Simulation summary

According to HSE06+D3, Ag2SiTe2Se in Cmc21 has a calculated least direct gap of 1.62 eV, a density of 5.94 g/cm³ and an energy above competing phases of 78 meV/atom.

According to derived from AMSET without the carriers' screening of phonons (r2SCAN's bands fitted to HSE06's, with spin-orbit coupling), and from the phonons' Boltzmann equation (r2SCAN), Cd2SeS in #156 has a peak figure of merit with holes at 600 K for the lattice scaled from 300 K of 0.1.

At the r²SCAN level, intermetallic Zr3Rh5 in #63 shows a volume of 16.5 Å³/atom.

At the GGA-PBEsol level, Ni5Ge3 in C2/c shows a bulk modulus of 183 GPa.

According to Boltzmann equation in the hybrid HSE06, beta-NaFeO2-type magnesium silicon nitride (temperature: 300) has a mean lattice thermal conductivity at 300 K by the Boltzmann equation in HSE06 of 58.52 W/(m K), a lattice thermal conductivity in its worst direction at 300 K by the Boltzmann equation in HSE06 of 53.64 W/(m K), a ratio of the best direction's lattice thermal conductivity to the worst's at 300 K by the Boltzmann equation in HSE06 of 1.14, a mean width of the phonons, as a share of their frequency, at 300 K by the Boltzmann equation in HSE06 of 0.40 % and a share of the lattice thermal conductivity that is tunnelling between modes at 300 K by the Boltzmann equation in HSE06 of 1.00 %. In the lab, MgSiN2 (Pna21) shows a thermal conductivity of 23 W/(m K) (ceramic, 300 K).

At the Boltzmann equation in the hybrid HSE06 level, GaAlAsP in I212121 (temperature: 300) shows a mean lattice thermal conductivity at 300 K by the Boltzmann equation in HSE06 of 31.58 W/(m K), a lattice thermal conductivity in HSE06 at 300 K in the worst direction of 29.78 W/(m K), a ratio of the lattice thermal conductivity in HSE06 at 300 K in the best direction to that in the worst of 1.11, a mean width of the phonons, as a share of their frequency, in HSE06 at 300 K of 0.5 % and a share of the lattice thermal conductivity that is tunnelling between modes at 300 K by the Boltzmann equation in HSE06 of 0.23 %.

According to r²SCAN, the (111) surface plane of B2 LiAg has a surface energy of 0.78 J/m2.

At the HSEsol level, Mg3Se2S in #164 shows a volume of 19.1 Å³/atom.

According to HSE06+D3, CdGa4Sb4S in #160 has a net moment of 0.00 μB/atom.

According to r2SCAN+rVV10, Hg4Te3S in #31 has a density of 7.83 g/cm³, an energy above competing phases of 25 meV/atom, a cohesive energy of 1.85 eV/atom and a states at Fermi level of 0.00 per eV per atom.

At the phonons alone in r2SCAN, at 300 K level, intermetallic NaCaIn4 in #187 shows a mean free path of electrons at 300 K in r2SCAN of 9.5 nm.

At the Boltzmann equation in r2SCAN+rVV10 level, calcium lanthanum selenide (CaLa2Se4) in #122 shows a share of the lattice thermal conductivity that is tunnelling between modes at 300 K by the Boltzmann equation in r2SCAN of 14.51 %, a ratio of the lattice thermal conductivity in r2SCAN with dispersion forces at 300 K in the best direction to that in the worst of 1.03, a lattice thermal conductivity in r2SCAN with dispersion forces at 300 K in the worst direction of 1.49 W/(m K), a mean width of the phonons, as a share of their frequency, in r2SCAN with dispersion forces at 300 K of 1.7 % and a mean lattice thermal conductivity at 300 K by the Boltzmann equation in r2SCAN of 1.51 W/(m K).

At the r²SCAN level, intermetallic La5Pd5Cu2 in #12 shows a width of the hyperbolic range of photon energy of 0.00 eV, a chroma C* of 7, a lightness L* of 74, a redness a* of 4, a yellowness b* of 5 and a least plasma energy over polarisations of 2.24 eV.

According to r²SCAN, intermetallic Li2Ga7 in #8 (remark: without LO-TO splitting) has a top optical phonon of 381 cm-1.

At the Boltzmann equation in r2SCAN level, Y7In3N2 in Cmmm shows a share of the lattice thermal conductivity that is tunnelling between modes at 300 K by the Boltzmann equation in r2SCAN of 2.78 % and a mean width of the phonons, as a share of their frequency, in r2SCAN at 300 K of 0.8 %.

According to Boltzmann equation in r2SCAN, with Hf's mass set to 232, half-Heusler HfRhSb (temperature: 300, mass of: Hf, mass: 232.0) has a mean lattice thermal conductivity at 300 K by the Boltzmann equation in r2SCAN, with one element's mass changed of 15.20 W/(m K), a lattice thermal conductivity in its best direction at 300 K by the Boltzmann equation in r2SCAN, with one element's mass changed of 15.20 W/(m K), a lattice thermal conductivity in its worst direction at 300 K by the Boltzmann equation in r2SCAN, with one element's mass changed of 15.20 W/(m K), a ratio of the best direction's lattice thermal conductivity to the worst's at 300 K by the Boltzmann equation in r2SCAN, with one element's mass changed of 1.00, a mean lattice thermal conductivity with one isotope of each element at 300 K by the Boltzmann equation in r2SCAN, with one element's mass changed of 15.34 W/(m K) and a mean width of the phonons, as a share of their frequency, at 300 K by the Boltzmann equation in r2SCAN, with one element's mass changed of 0.51 %.

According to r2SCAN, for the best-conducting or the mean polarisation, Fe5Co6Al in Immm (remark: above a zero of ε1 at 1.78 eV that is too damped to count) has an energy of the lowest plasmon for the best-conducting or the mean polarisation of 16.53 eV.

According to r²SCAN, the (100) surface plane of rubidium barium fluoride (Rb4BaF5) in #87 has a surface energy of 0.20 J/m2.

According to r2SCAN, Reuss's bound at 300 K, intermetallic Fe5Pd7 in #12 has a Reuss bulk modulus at 300 K by r2SCAN of 164.1 GPa.

According to r2SCAN's bands fitted to HSE06's (with spin-orbit coupling), barium copper oxide (Ba4Cu2O7) in #14 has a band gap of the bands used, in HSE06 with spin-orbit coupling of 2.13 eV.

According to r²SCAN, intermetallic UMn in #199 has a density of 13.87 g/cm³, an energy above competing phases of 208 meV/atom, a cohesive energy of 4.25 eV/atom and a states at Fermi level of 1.42 per eV per atom.

At the DFT-LDA level, indium tin telluride (InSnTe2) in #166 shows a density of 6.92 g/cm³, an energy above competing phases of 15 meV/atom and a states at Fermi level of 0.46 per eV per atom.

According to GGA-PBEsol, the (001) surface plane of ZrSi2-type hafnium disilicide has a work function of 4.33 eV. Experimentally, HfSi2 (Cmcm) has a work function of 4.51 eV (298 K).

According to r²SCAN, dysprosium nickel boride (DyNi2B2) in #15 has a bulk modulus of 175 GPa.